Calculated properties

According to HSE06, Mg on Hf's site next to interstitial H in HfO2 (space group Pca21) (in its lowest form at each charge) (remark: the pair may not be bound; not checked against measurements) has a hydrostatic strain-induced shift in formation energy for charge state q = -3 at ΔV/V = -1.5%, with EF at the valence band maximum of 139 meV, a hydrostatic strain-induced shift in formation energy for charge state q = -3 at ΔV/V = +1.5%, with EF at the valence band maximum of -136 meV, a formation enthalpy change of the defect in charge state -3 with -2% equibiaxial strain in the (001) plane, Fermi energy at the valence-band edge of -5 meV, a formation enthalpy change of the defect in charge state -3 with +2% equibiaxial strain in the (001) plane, Fermi energy at the valence-band edge of -142 meV, a ΔE^f (q = -3, EF = Ev, σ ∥ [100], ε = -1%) of -57 meV and a ΔE^f (q = -3, EF = Ev, σ ∥ [100], ε = +1%) of 42 meV.
At the HSE06 level, an O_N-P_Si pair in β-silicon nitride (most stable geometry for each charge state) (remark: the pair may not be bound; not checked against measurements) shows a hydrostatic strain-induced shift in formation energy for charge state q = +2 at ΔV/V = -1.5%, with EF at the valence band maximum of -73 meV, a hydrostatic strain-induced shift in formation energy for charge state q = +2 at ΔV/V = +1.5%, with EF at the valence band maximum of 67 meV, a formation enthalpy change of the defect in charge state +2 with -2% equibiaxial strain in the (001) plane, Fermi energy at the valence-band edge of -120 meV, a formation enthalpy change of the defect in charge state +2 with +2% equibiaxial strain in the (001) plane, Fermi energy at the valence-band edge of 70 meV, an E_form(ε = -1%) − E_form(ε = 0), uniaxial σ ∥ [100], q = +2, EF = EV, lowest-energy orientation of -20 meV and an E_form(ε = +1%) − E_form(ε = 0), uniaxial σ ∥ [100], q = +2, EF = EV, lowest-energy orientation of 3 meV.